Computed values

[PBE] GaSb, at the lattice parameters of InSb: K0 = 14 GPa [expt.: unstrained GaSb (zincblende, F-43m): bulk modulus = 57 GPa]
[PBEsol] GeSiP2O [Cc]: K0 = 33 GPa
[SevenNet-l3i5 (machine-learned potential)] PtNi3Ge4 [Pm]: K0 = 140 GPa
[PET-OMAD-S+D3(BJ) (machine-learned potential)] Cd2AsBr [P3m1] (remark: doubtful: the cell is unstable against strain in DFT): K0 = 34 GPa
[PBEsol] Al3AsSb2 [Imm2]: K0 = 59 GPa
[PET-OMat-S (machine-learned potential)] Ga6BAs3Sb4 [R3m]: K0 = 53 GPa
[PBE] cubic perovskite PbMoO3 [Pm-3m], at the lattice parameters of BaMoO3: K0 = 158 GPa
[PET-OMat-S (machine-learned potential)] ordered Ta0.5Nb0.5P [C2]: K0 = 197 GPa
[PBE] LiTaO3 [Cmcm]: K0 = 69 GPa [expt.: LiTaO3 (trigonal, R3c): bulk modulus = 126.36 GPa (298 K, adiabatic, Hill average of single-crystal elastic constants)]
[PBEsol] YBr3 [Pm-3m]: K0 = 32 GPa
[MACE-MPA-0 (machine-learned potential)] TaCo2Al [P4/mmm]: K0 = 207 GPa
[PBEsol] InGa2P2As [I-4m2]: K0 = 73 GPa
[PBE] Zr5SiN8 [F-43m] (remark: doubtful): K0 = 210 GPa
[MACE-MPA-0 (machine-learned potential)] Cu2InAlO4 [P-3m1]: K0 = 130 GPa
[SevenNet-l3i5 (machine-learned potential)] Ag2GaAlO4 [P-3m1]: K0 = 145 GPa
[MACE-MPA-0 (machine-learned potential)] Y2RhZn [P4/mmm]: K0 = 79 GPa